PbMnTeO$_6$ (space group P312) by r²SCAN+U → volume 13.6 Å³ per atom
Ca$_4$MgTeSe$_4$ (space group I4/m) by r²SCAN+rVV10 → magnetic moment 0.00 μB per atom
YZrAl (space group I4/mmm) by r2SCAN → volume 24.9 Å³ per atom
Y$_2$Mo$_3$N$_6$ (space group P6$_3$/mcm) by HSE06 → computed least direct gap 0.58 eV, computed band gap with spin-orbit coupling 0.57 eV
Na2CaHfTe4 (space group P2/m) by r2SCAN → magnetic moment 0.00 μB per atom
CoTe (space group P4/nmm), (001) facet, no spin by LDA → surface energy 0.23 J/m²
Ni$_3$Ge$_5$Si (space group P3m1) by r2SCAN → volume 14.9 Å³ per atom
BiCu2SbSe2S2 (space group Pmn21), (103) surface by r²SCAN+D4 → surface energy 0.45 J/m²
AgAlSi$_2$O$_6$ (space group C2/c) by HSE06 → magnetic moment 0.00 μB per atom
SrLaZnTaO6 (space group P21), (100) surface by r2SCAN → ionization energy 6.02 eV
Rb$_2$MgZn$_2$Si$_2$H$_{10}$ (space group C2/c), (10$\bar{1}$) facet by r2SCAN → surface energy 0.24 J/m²
pyrite-type SiO$_2$ by PBE0 → static dielectric constant 14.0; vs lab value: SiO2 (phase not stated): static permittivity 3.9
TaNb$_2$O$_3$ (space group P4/mmm), (001) facet by r2SCAN → surface energy 1.67 J/m²
TaN$_2$H$_2$ (space group R3m), (01$\bar{1}$8) facet by r²SCAN+rVV10 → surface energy 1.38 J/m²
Ca$_4$Ta$_2$O$_9$ (space group P$\bar{3}$c1) by G0W0 from r²SCAN, before the exciton → computed band gap by G0W0, before the exciton 7.04 eV
VBO4 (space group I-4) by r2SCAN → formation energy -2.49 eV per atom